Computed values

Compound; Theory; Remark; Result
PtSn/amorphous Al2O3; DFT-r2SCAN; "a learned potential made the glass; this method failed a lab check: effective work function on HfO₂"; effective work function 4.51 eV
PbPt on amorphous ZrO2; DFT-r2SCAN; "a learned potential made the glass; this method failed a lab check: effective work function on HfO₂"; effective work function 4.24 eV
BaLa/amorphous HfSiO4; DFT-r2SCAN; "a learned potential made the glass; this method failed a lab check: effective work function on HfO₂"; effective work function 3.56 eV
LaRh on amorphous HfO2; DFT-r2SCAN; "a learned potential made the glass; this method failed a lab check: effective work function on HfO₂"; effective work function 3.43 eV
BiTa/amorphous HfSiO4; DFT-r2SCAN; "a learned potential made the glass; this method failed a lab check: effective work function on HfO₂"; effective work function 4.37 eV
IrSr/amorphous Al2O3; DFT-r2SCAN; "a learned potential made the glass; this method failed a lab check: effective work function on HfO₂"; effective work function 3.26 eV
Sr/amorphous HfO2; DFT-r2SCAN; "a learned potential made the glass; this method failed a lab check: effective work function on HfO₂"; effective work function 3.20 eV
Be3Hf/amorphous HfO2; DFT-r2SCAN; "a learned potential made the glass; this method failed a lab check: effective work function on HfO₂"; effective work function 3.72 eV
Ca3Be on amorphous HfSiO4; DFT-r2SCAN; "a learned potential made the glass; this method failed a lab check: effective work function on HfO₂"; effective work function 3.62 eV
AlPt/amorphous HfSiO4; DFT-r2SCAN; "a learned potential made the glass; this method failed a lab check: effective work function on HfO₂"; effective work function 4.41 eV
Ba on amorphous SiO2; DFT-r2SCAN; a learned potential made the glass; "effective work function 2.81 eV; vacuum WF of the gate electrode with the dielectric removed 2.28 eV"
Ru/amorphous ZrO2; DFT-r2SCAN; "a learned potential made the glass; this method failed a lab check: effective work function on HfO₂"; effective work function 4.41 eV